Simulation summary

Q: What does DFT (r2SCAN) give for Y3Mg3Al2Si (P-6)?
A: The formation energy is -0.43 eV per atom.

Task: estimate the r2SCAN+rVV10 result for ZrTiN2Cl2 (P21/m).
Answer: mean atomic volume 18.2 Å3/atom

Q: What does r2SCAN+U fit to orders, mean field give for layered Li2MnO3 (C2/m) (transition: Néel)?
A: The mean-field Néel temperature T_N from energy mapping is 38 K.

Q: What does r2SCAN+rVV10 give for LiZn2AlSe4 (I-42m)?
A: The net spin moment is 0.00 μB/atom.

Q: What does DFT (PBE) give for spinel ZnRh2O4?
A: The ρ is 6.98 g/cm³, the decomposition energy ΔEd (compound minus competing phases) is 7 meV per atom and the cohesive energy is 4.49 eV per atom.

Q: What does r2SCAN+rVV10 give for ZnGa2Te4 (I-42m)?
A: The ρ is 5.67 g/cm³, the decomposition energy ΔEd (compound minus competing phases) is 7 meV per atom and the cohesive energy is 2.98 eV per atom.
As measured, ZnGa2Te4 (phase not stated) has a density of 5.67 g/cm³ (structure assignment uncertain).

Task: estimate the r2SCAN+U result for CoZrF6 (P-1).
Answer: calculated lowest direct bandgap 3.94 eV

Task: estimate the DFT (r2SCAN) result for NdMnSi (P4/nmm).
Answer: ρ 5.99 g/cm³, decomposition energy ΔEd (compound minus competing phases) -61 meV per atom and density of states at the Fermi level 0.18 per eV per atom

Task: estimate the DFT (r2SCAN) result for Ba2Pt4Si (I-4m2).
Answer: formation energy -0.84 eV per atom

Task: estimate the r2SCAN+rVV10 result for TlUS3 (R-3).
Answer: formation energy -1.21 eV per atom

Q: What does r2SCAN+rVV10 give for ordered RbBr0.5Cl0.5 (R-3m)?
A: The net spin moment is 0.00 μB/atom.

Q: What does DFT (r2SCAN) give for matlockite-type SrClF?
A: The net spin moment is 0.00 μB/atom.

Q: What does hybrid DFT (HSE06) give for CsScTeS (Pnma)?
A: The calculated lowest direct bandgap is 1.85 eV.

Task: estimate the r2SCAN+rVV10 result for Ca2NI (P63/mmc).
Answer: mean atomic volume 22.4 Å3/atom

Q: What does hybrid DFT (HSE06) give for double perovskite Sr2AlTaO6?
A: The calculated lowest direct bandgap is 5.27 eV, the calculated Eg^SOC is 5.18 eV, the ρ is 6.76 g/cm³ and the decomposition energy ΔEd (compound minus competing phases) is -38 meV per atom.

Q: What does hybrid DFT (HSE06) give for α-Li3BN2?
A: The calculated lowest direct bandgap is 5.25 eV, the ρ is 1.79 g/cm³ and the decomposition energy ΔEd (compound minus competing phases) is -142 meV per atom.
In experiments on Li3BN2 (α, tetragonal, P42212), the density is 1.75 g/cm³ (experimental density).

Task: estimate the r2SCAN+rVV10 result for AgFeCl6 (P2/m).
Answer: ρ 3.31 g/cm³, decomposition energy ΔEd (compound minus competing phases) 51 meV per atom and cohesive energy 2.76 eV per atom

Task: estimate the the learned potential PET-MAD, at its own relaxed structure and not DFT's result for Hg2ReO5H (P-1).
Answer: equilibrium volume predicted by a machine-learned interatomic potential 17.26 Å3/atom, formation energy ΔEf predicted by a machine-learned interatomic potential (MLIP) for its own relaxed structure -1.184 eV per atom and energy above hull (E_hull) from relaxation with only a machine learning interatomic potential 2 meV per atom

Task: estimate the DFT (r2SCAN) result for ScZrTaB6 (P-6m2).
Answer: mean atomic volume 9.7 Å3/atom

Task: estimate the hybrid DFT (HSE06) result for Lu2Hf2O7 (C2/m).
Answer: mean atomic volume 12.3 Å3/atom

Q: What does DFT (PBE) give for nordenskiöldine (CaSn(BO3)2)?
A: The formation energy is -2.40 eV per atom.

Task: estimate the hybrid DFT (HSE06) result for Cs2TlAlH6 (Fm-3m).
Answer: calculated energy band gap 1.75 eV

Q: What does DD-r2SCANH with spin-orbit coupling give for Zn2SnS4 (I-42m)?
A: The DD-r2SCANH minimum direct gap minus fundamental gap is 0.00 eV.

Task: estimate the r2SCAN+rVV10 result for W2Mo3Te6Cl6 (P1).
Answer: net spin moment 0.00 μB/atom